Calculated properties

- Ge2 La2 Sc1 Zr1 (Immm), at 2 GPa: HSE06 (remark: without LO-TO splitting) highest Γ-point phonon frequency 249 1/cm
- S4 Se2 Ti2 Zr1 (P3m1), constrained to the Hf₂ZrS₄Se₂ lattice: r²SCAN+D3(BJ) (remark: without LO-TO splitting) highest Γ-point phonon frequency 333 1/cm
- Bi1 Na1 O6 Sc2 (R3), at 16 GPa: SevenNet-0 (machine-learned potential) (remark: without LO-TO splitting) highest Γ-point phonon frequency 682 1/cm
- Se1 Sn1 Te1 (P3̄m1), constrained to the TiSeTe lattice: rev-vdW-DF2 (remark: without LO-TO splitting) highest Γ-point phonon frequency 231 1/cm
- ZrNiCuSi2 (I-4m2), -1.2% uniaxial strain along [100]: r2SCAN (remark: without LO-TO splitting) highest Γ-point phonon frequency 508 1/cm
- Ag2 In1 Sc3 (P4/mmm): LDA (remark: without LO-TO splitting) highest Γ-point phonon frequency 226 1/cm
- In1 N1 Zr2 (R3̄m): PBEsol (remark: without LO-TO splitting) highest Γ-point phonon frequency 527 1/cm
- Co2RhAl (P4/mmm): PBEsol (remark: without LO-TO splitting) highest Γ-point phonon frequency 352 1/cm
- Hg3 N4 W1 (I4̄2m): PET-MAD-S 1.6 (machine-learned potential) (remark: without LO-TO splitting) highest Γ-point phonon frequency 848 1/cm
- Nb2 Si2 Ta1 (P4/mbm): PET-MAD-S 1.6 (machine-learned potential) (remark: without LO-TO splitting) highest Γ-point phonon frequency 421 1/cm
- Ba2 Bi1 Nb1 O6 (C2/m), -0.8% [001] uniaxial strain: PBEsol (remark: without LO-TO splitting) highest Γ-point phonon frequency 741 1/cm
- Ag1 O3 Se1 (P2₁/m), +3% (001) biaxial strain: PBEsol (remark: without LO-TO splitting) highest Γ-point phonon frequency 794 1/cm